Calculated properties

Task: estimate the r2SCAN ΔSCF result for an O atom (bonded to 2 Hf at 1.93 to 2.15 Å and 1 Ta at 2.11 Å; 2.0 Å into the monoclinic HfO2(001) from the electrode's outer plane) in a stack of TaN(001)/m-HfO2(001)/TaN(001) stack (remark: atoms' shifts narrowly missed their lab check; one small model of the interface; the stack has a lower, rebuilt form; the shift's zero is unsure by a few tenths of an eV).
Answer: core-level O 1s binding-energy shift (relative to the mean line 3 to 5.5 Å from the metal in the monoclinic HfO2(001)) -0.31 eV

Task: estimate the RPBE result for a Si dangling bond (backed by three Si, a model of the Pb1 centre) near the interface of Si4O5N2 on Si(001) (1.0 Å into the Si from interface 2, total charge 0, reaction: Si-H → bare Si + H on a nearby anion) (remark: one path at one site in one model; the same calculation in HSE06 missed its lab check).
Answer: forward barrier 1.69 eV

Q: What does rev-vdW-DF2//r2SCAN+rVV10 give for the reaction NMe3 → C3H8N* + H* (by C-H scission; NMe3 = trimethylamine) on clean W(110) (1.13 nm² cell) (remark: not checked against measurements)?
A: The reaction energy (from the separated reactants to the adsorbed products, with the surface annealed) is -2.02 eV.

Q: What does HSE06 ΔSCF on r2SCAN geometries give for a Zn atom (neighbours O at 1.89, 1.97 and 1.99 Å; H at 1.66 Å; nearest metal Zn at 2.84 Å; 1.66 Å from the defect) at an O vacancy holding one H (charge +1; as H on metal; the missing O was bonded to 2 In and 2 Zn; nearest metals Zn at 1.8 Å, Zn at 1.8 Å, In at 2.6 Å, In at 2.7 Å and Ga at 2.8 Å) in amorphous InGaZnO4 (cooled at 270 K/ps) (remark: not checked against measurements; a learned potential made the glass; without the cell's charged background, about 0.2 eV higher per unit of positive charge)?
A: The core-level Zn 2p binding-energy shift (relative to its element's mean in the defect-free film) is -0.17 eV.